DFT results

* gaseous GaH2(OMe), name: dihydrido(methoxo)gallium: binary-encounter-Bethe (BEB) theory on Hartree-Fock orbitals with an ωB97M-V threshold (remark: not checked against measurements) total cross section for ionization by electron impact at 12 eV 0.371 Å², total cross section for ionization by electron impact at 15 eV 1.21 Å², total cross section for ionization by electron impact at 20 eV 2.93 Å², total cross section for ionization by electron impact at 30 eV 5.48 Å², total cross section for ionization by electron impact at 50 eV 7.70 Å², total cross section for ionization by electron impact at 70 eV 8.29 Å²
* gaseous TeO2Br, name: bromodioxotellurium: binary-encounter-Bethe (BEB) theory on Hartree-Fock orbitals with an ωB97M-V threshold (remark: not checked against measurements; its ionization threshold is unsure) total cross section for ionization by electron impact at 12 eV 0.157 Å², total cross section for ionization by electron impact at 15 eV 1.15 Å², total cross section for ionization by electron impact at 20 eV 3.28 Å², total cross section for ionization by electron impact at 30 eV 6.36 Å², total cross section for ionization by electron impact at 50 eV 9.02 Å², total cross section for ionization by electron impact at 70 eV 9.69 Å²
* gaseous Zn(GeH3)Cl, name: chloro(germyl)zinc: binary-encounter-Bethe (BEB) theory on Hartree-Fock orbitals with an ωB97M-V threshold (remark: not checked against measurements) total cross section for ionization by electron impact at 12 eV 0.274 Å², total cross section for ionization by electron impact at 15 eV 1.86 Å², total cross section for ionization by electron impact at 20 eV 4.48 Å², total cross section for ionization by electron impact at 30 eV 7.77 Å², total cross section for ionization by electron impact at 50 eV 10.1 Å², total cross section for ionization by electron impact at 70 eV 10.4 Å²
* gaseous CF3Br, name: bromotrifluoromethane: binary-encounter-Bethe (BEB) theory on Hartree-Fock orbitals with an ωB97M-V threshold (remark: not checked against measurements) total cross section for ionization by electron impact at 12 eV 0.0620 Å², total cross section for ionization by electron impact at 15 eV 0.740 Å², total cross section for ionization by electron impact at 20 eV 1.90 Å², total cross section for ionization by electron impact at 30 eV 4.15 Å², total cross section for ionization by electron impact at 50 eV 6.53 Å², total cross section for ionization by electron impact at 70 eV 7.39 Å²
* gaseous AsCl2(OtBu), name: (tert-butoxy)dichloroarsine: binary-encounter-Bethe (BEB) theory on Hartree-Fock orbitals with an ωB97M-V threshold (remark: not checked against measurements) total cross section for ionization by electron impact at 12 eV 0.253 Å², total cross section for ionization by electron impact at 15 eV 1.86 Å², total cross section for ionization by electron impact at 20 eV 6.44 Å², total cross section for ionization by electron impact at 30 eV 13.3 Å², total cross section for ionization by electron impact at 50 eV 19.2 Å², total cross section for ionization by electron impact at 70 eV 20.6 Å²
* gaseous TeO2(OH), name: hydroxodioxotellurium: binary-encounter-Bethe (BEB) theory on Hartree-Fock orbitals with an ωB97M-V threshold (remark: not checked against measurements) total cross section for ionization by electron impact at 12 eV 0.0651 Å², total cross section for ionization by electron impact at 15 eV 0.526 Å², total cross section for ionization by electron impact at 20 eV 1.95 Å², total cross section for ionization by electron impact at 30 eV 4.45 Å², total cross section for ionization by electron impact at 50 eV 6.86 Å², total cross section for ionization by electron impact at 70 eV 7.68 Å²
* gaseous SiF3(NH2), name: aminotrifluorosilane: binary-encounter-Bethe (BEB) theory on Hartree-Fock orbitals with an ωB97M-V threshold (remark: not checked against measurements) total cross section for ionization by electron impact at 12 eV 0.0417 Å², total cross section for ionization by electron impact at 15 eV 0.287 Å², total cross section for ionization by electron impact at 20 eV 0.890 Å², total cross section for ionization by electron impact at 30 eV 3.10 Å², total cross section for ionization by electron impact at 50 eV 5.57 Å², total cross section for ionization by electron impact at 70 eV 6.60 Å²
* gaseous GaH3(PH3), name: trihydrido(phosphine)gallium: binary-encounter-Bethe (BEB) theory on Hartree-Fock orbitals with an ωB97M-V threshold (remark: not checked against measurements) total cross section for ionization by electron impact at 12 eV 0.612 Å², total cross section for ionization by electron impact at 15 eV 1.87 Å², total cross section for ionization by electron impact at 20 eV 4.08 Å², total cross section for ionization by electron impact at 30 eV 6.93 Å², total cross section for ionization by electron impact at 50 eV 8.90 Å², total cross section for ionization by electron impact at 70 eV 9.09 Å²
* gaseous TaHCl4, name: tetrachlorohydridotantalum: binary-encounter-Bethe (BEB) theory on Hartree-Fock orbitals with an ωB97M-V threshold (remark: not checked against measurements; Hartree-Fock's electronic state may differ from DFT's) total cross section for ionization by electron impact at 12 eV 0.142 Å², total cross section for ionization by electron impact at 15 eV 1.29 Å², total cross section for ionization by electron impact at 20 eV 5.36 Å², total cross section for ionization by electron impact at 30 eV 10.7 Å², total cross section for ionization by electron impact at 50 eV 15.0 Å², total cross section for ionization by electron impact at 70 eV 15.8 Å²
* gaseous [InBr3]2, name: indium tribromide dimer: binary-encounter-Bethe (BEB) theory on Hartree-Fock orbitals with an ωB97M-V threshold (remark: not checked against measurements) total cross section for ionization by electron impact at 12 eV 0.858 Å², total cross section for ionization by electron impact at 15 eV 5.20 Å², total cross section for ionization by electron impact at 20 eV 12.7 Å², total cross section for ionization by electron impact at 30 eV 21.3 Å², total cross section for ionization by electron impact at 50 eV 27.8 Å², total cross section for ionization by electron impact at 70 eV 28.7 Å²
* gaseous LaCl3(SMe2), name: trichloro(dimethyl sulfide)lanthanum: binary-encounter-Bethe (BEB) theory on Hartree-Fock orbitals with an ωB97M-V threshold (remark: not checked against measurements; Hartree-Fock's electronic state may differ from DFT's) total cross section for ionization by electron impact at 12 eV 0.367 Å², total cross section for ionization by electron impact at 15 eV 3.47 Å², total cross section for ionization by electron impact at 20 eV 8.89 Å², total cross section for ionization by electron impact at 30 eV 16.0 Å², total cross section for ionization by electron impact at 50 eV 21.9 Å², total cross section for ionization by electron impact at 70 eV 23.0 Å²
* gaseous TaF4(OiPr), name: tetrafluoro(isopropoxo)tantalum: binary-encounter-Bethe (BEB) theory on Hartree-Fock orbitals with an ωB97M-V threshold (remark: not checked against measurements; Hartree-Fock's electronic state may differ from DFT's) total cross section for ionization by electron impact at 12 eV 0.0176 Å², total cross section for ionization by electron impact at 15 eV 0.464 Å², total cross section for ionization by electron impact at 20 eV 2.48 Å², total cross section for ionization by electron impact at 30 eV 7.44 Å², total cross section for ionization by electron impact at 50 eV 12.6 Å², total cross section for ionization by electron impact at 70 eV 14.6 Å²
* gaseous ZrCl3(OSiH3), name: trichloro(siloxo)zirconium: binary-encounter-Bethe (BEB) theory on Hartree-Fock orbitals with an ωB97M-V threshold (remark: not checked against measurements; Hartree-Fock's electronic state may differ from DFT's) total cross section for ionization by electron impact at 12 eV 0.0385 Å², total cross section for ionization by electron impact at 15 eV 1.47 Å², total cross section for ionization by electron impact at 20 eV 5.75 Å², total cross section for ionization by electron impact at 30 eV 11.6 Å², total cross section for ionization by electron impact at 50 eV 16.2 Å², total cross section for ionization by electron impact at 70 eV 17.2 Å²
* gaseous BF2(NH2), name: aminodifluoroborane: binary-encounter-Bethe (BEB) theory on Hartree-Fock orbitals with an ωB97M-V threshold (remark: not checked against measurements) total cross section for ionization by electron impact at 12 eV 0.0392 Å², total cross section for ionization by electron impact at 15 eV 0.282 Å², total cross section for ionization by electron impact at 20 eV 0.839 Å², total cross section for ionization by electron impact at 30 eV 2.56 Å², total cross section for ionization by electron impact at 50 eV 4.47 Å², total cross section for ionization by electron impact at 70 eV 5.24 Å²
* gaseous SiF3(dmae), name: (2-dimethylaminoethoxy)trifluorosilane: binary-encounter-Bethe (BEB) theory on Hartree-Fock orbitals with an ωB97M-V threshold (remark: not checked against measurements) total cross section for ionization by electron impact at 12 eV 0.135 Å², total cross section for ionization by electron impact at 15 eV 0.641 Å², total cross section for ionization by electron impact at 20 eV 3.12 Å², total cross section for ionization by electron impact at 30 eV 8.75 Å², total cross section for ionization by electron impact at 50 eV 14.6 Å², total cross section for ionization by electron impact at 70 eV 16.7 Å²
* gaseous GeCl3(dmae), name: trichloro(2-dimethylaminoethoxy)germane: binary-encounter-Bethe (BEB) theory on Hartree-Fock orbitals with an ωB97M-V threshold (remark: not checked against measurements) total cross section for ionization by electron impact at 12 eV 0.321 Å², total cross section for ionization by electron impact at 15 eV 2.42 Å², total cross section for ionization by electron impact at 20 eV 7.65 Å², total cross section for ionization by electron impact at 30 eV 15.8 Å², total cross section for ionization by electron impact at 50 eV 22.9 Å², total cross section for ionization by electron impact at 70 eV 24.7 Å²
* gaseous GaMe2(O2CH), name: (formato)dimethylgallium: binary-encounter-Bethe (BEB) theory on Hartree-Fock orbitals with an ωB97M-V threshold (remark: not checked against measurements) total cross section for ionization by electron impact at 12 eV 0.225 Å², total cross section for ionization by electron impact at 15 eV 0.976 Å², total cross section for ionization by electron impact at 20 eV 3.57 Å², total cross section for ionization by electron impact at 30 eV 7.68 Å², total cross section for ionization by electron impact at 50 eV 11.5 Å², total cross section for ionization by electron impact at 70 eV 12.6 Å²
* gaseous WF5(SMe), name: pentafluoro(methanethiolato)tungsten: binary-encounter-Bethe (BEB) theory on Hartree-Fock orbitals with an ωB97M-V threshold (remark: not checked against measurements; Hartree-Fock's electronic state may differ from DFT's) total cross section for ionization by electron impact at 12 eV 0.226 Å², total cross section for ionization by electron impact at 15 eV 0.820 Å², total cross section for ionization by electron impact at 20 eV 2.37 Å², total cross section for ionization by electron impact at 30 eV 6.54 Å², total cross section for ionization by electron impact at 50 eV 10.9 Å², total cross section for ionization by electron impact at 70 eV 12.6 Å²
* gaseous YCl3(SMe2), name: trichloro(dimethyl sulfide)yttrium: binary-encounter-Bethe (BEB) theory on Hartree-Fock orbitals with an ωB97M-V threshold (remark: not checked against measurements; Hartree-Fock's electronic state may differ from DFT's) total cross section for ionization by electron impact at 12 eV 0.197 Å², total cross section for ionization by electron impact at 15 eV 2.95 Å², total cross section for ionization by electron impact at 20 eV 8.15 Å², total cross section for ionization by electron impact at 30 eV 15.1 Å², total cross section for ionization by electron impact at 50 eV 20.7 Å², total cross section for ionization by electron impact at 70 eV 21.7 Å²
* gaseous AuF, name: gold monofluoride: binary-encounter-Bethe (BEB) theory on Hartree-Fock orbitals with an ωB97M-V threshold (remark: not checked against measurements; its ionization threshold is unsure; Hartree-Fock's electronic state may differ from DFT's) total cross section for ionization by electron impact at 12 eV 0.0797 Å², total cross section for ionization by electron impact at 15 eV 0.614 Å², total cross section for ionization by electron impact at 20 eV 2.07 Å², total cross section for ionization by electron impact at 30 eV 4.18 Å², total cross section for ionization by electron impact at 50 eV 6.07 Å², total cross section for ionization by electron impact at 70 eV 6.69 Å²
* gaseous Al(OEt)3, name: triethoxoaluminium: binary-encounter-Bethe (BEB) theory on Hartree-Fock orbitals with an ωB97M-V threshold (remark: not checked against measurements) total cross section for ionization by electron impact at 12 eV 0.363 Å², total cross section for ionization by electron impact at 15 eV 1.95 Å², total cross section for ionization by electron impact at 20 eV 6.48 Å², total cross section for ionization by electron impact at 30 eV 13.9 Å², total cross section for ionization by electron impact at 50 eV 20.7 Å², total cross section for ionization by electron impact at 70 eV 22.6 Å²
* gaseous AlBr3(SMe2), name: tribromo(dimethyl sulfide)aluminium: binary-encounter-Bethe (BEB) theory on Hartree-Fock orbitals with an ωB97M-V threshold (remark: not checked against measurements) total cross section for ionization by electron impact at 12 eV 0.881 Å², total cross section for ionization by electron impact at 15 eV 4.18 Å², total cross section for ionization by electron impact at 20 eV 9.84 Å², total cross section for ionization by electron impact at 30 eV 17.1 Å², total cross section for ionization by electron impact at 50 eV 22.4 Å², total cross section for ionization by electron impact at 70 eV 22.9 Å²
* gaseous BMe3(OH2), name: aquatrimethylboron: binary-encounter-Bethe (BEB) theory on Hartree-Fock orbitals with an ωB97M-V threshold (remark: not checked against measurements) total cross section for ionization by electron impact at 12 eV 0.494 Å², total cross section for ionization by electron impact at 15 eV 1.62 Å², total cross section for ionization by electron impact at 20 eV 4.69 Å², total cross section for ionization by electron impact at 30 eV 9.18 Å², total cross section for ionization by electron impact at 50 eV 12.9 Å², total cross section for ionization by electron impact at 70 eV 13.7 Å²
* gaseous ZrF4(AsH3), name: (arsine)tetrafluorozirconium: binary-encounter-Bethe (BEB) theory on Hartree-Fock orbitals with an ωB97M-V threshold (remark: not checked against measurements; Hartree-Fock's electronic state may differ from DFT's) total cross section for ionization by electron impact at 12 eV 0.0722 Å², total cross section for ionization by electron impact at 15 eV 0.451 Å², total cross section for ionization by electron impact at 20 eV 2.18 Å², total cross section for ionization by electron impact at 30 eV 5.83 Å², total cross section for ionization by electron impact at 50 eV 9.32 Å², total cross section for ionization by electron impact at 70 eV 10.6 Å²